Simulation summary

| Compound | Symmetry | Theory | Result |
|---|---|---|---|
| Ta₄V₁₃W₂CrB₁₆ | I4/m | r2SCAN | B0 269 GPa |
| Mg₃O₂(TeO₃) | P2₁ | r2SCAN+rVV10 | crystal density 4.21 g/cm^3; energy relative to competing phases 90 meV per atom; atomization energy per atom 4.82 eV atom⁻¹ |
| Zr₂RuO₆ | I4/mmm | r2SCAN | computed smallest direct band-gap energy Eg,dir 1.71 eV |
| TiMnFe₄(210) | F-43m | r2SCAN | surface energy σ 2.4 J/m2 |
| PtVSbS6 | P-1 | HSE06+D3 | cell volume per atom 19 Å³ per atom |
| BiMnO3 | P63cm | r2SCAN+rVV10 | B0 138 GPa |
| HgMnS2 | R3m | r2SCAN | crystal density 5.61 g/cm^3; atomization energy per atom 3.04 eV atom⁻¹ |
| Al₁₂W₅O₃₃ | R-3 | HSE06 | computed bandgap 3.8 eV |